| Formula | Space group | System | Theory | Remark | Highest zone-center phonon frequency [cm-1] |
|---|---|---|---|---|---|
| YAlP2 | P3m1 | - | PBEsol | without LO-TO splitting | 401 |
| La2SrSnO6 | R-3, No. 148 | - | r2SCAN | without LO-TO splitting | 625 |
| K2PtS2 | Immm | - | PBEsol | without LO-TO splitting | 351 |
| InGa2P2Sb | Imm2, No. 44 | -1.5% strain applied along the [010] axis | PET-OMAD-S (machine-learned potential) | without LO-TO splitting | 331 |
| SiGeO4 | Cc, No. 9 | - | r2SCAN | without LO-TO splitting | 1119 |
| Sc3S2 | R-3m, No. 166 | - | PET-OMat-S (machine-learned potential) | without LO-TO splitting | 326 |
| P2Se5 | Fdd2, No. 43 | - | r2SCAN | without LO-TO splitting | 413 |
| ReNi8 | I4/mmm, No. 139 | - | PBEsol | without LO-TO splitting | 301 |
| TaPt | P4/nmm, No. 129 | +1.5% isotropic strain within the (100) plane | EAM (force field) | without LO-TO splitting | 145 |
| K2WOCl5 | I4mm, No. 107 | - | MACE-MPA-0 (machine-learned potential) | without LO-TO splitting | 848 |
| MnCo | Pm-3m, No. 221 | +1.2% isotropic strain within the (110) plane | HSE06 | doubtful; without LO-TO splitting | 269 |
| K4SiGeP4 | I222, No. 23 | - | PBEsol | without LO-TO splitting | 445 |
| Y3RhGa3Si2 | P-62m, No. 189 | - | SevenNet-0 (machine-learned potential) | without LO-TO splitting | 230 |
| Zn5CdS2Se4 | P1, No. 1 | - | PBEsol | without LO-TO splitting | 313 |
| chalcopyrite MgSiAs2 | I-42d | - | PBEsol | without LO-TO splitting | 389 |
| Cd2Zn2SeS3 | C2 | - | r2SCAN | without LO-TO splitting | 308 |